{"compound": "Rh3HfSc2", "space_group": "Cmmm", "method": "r²SCAN", "permittivity at 633 nm (ε1)": -3.1, "permittivity at 633 nm (ε2)": 11}
{"compound": "Na3Y2InO6", "space_group": "C2/m", "method": "r²SCAN", "electrons per atom (filled shells, Y 4d)": 1.2, "band centre from the valence band top (filled shells, Y 4d) [eV]": -1.80, "electrons per atom (filled shells, In 5s)": 0.6, "band centre from the valence band top (filled shells, In 5s) [eV]": -4.97, "electrons per atom (filled shells, In 5p)": 0.7, "band centre from the valence band top (filled shells, In 5p) [eV]": -2.35}
{"compound": "Al2Si2O9H4", "space_group": "P1", "method": "r²SCAN+rVV10", "elastic constant (C45) [GPa]": 1.2, "elastic constant (C46) [GPa]": -0.7, "elastic constant (C56) [GPa]": 1.2}
{"compound": "AlPt12Y3", "space_group": "P4/mmm", "method": "r²SCAN", "volume [Å³/atom]": 17}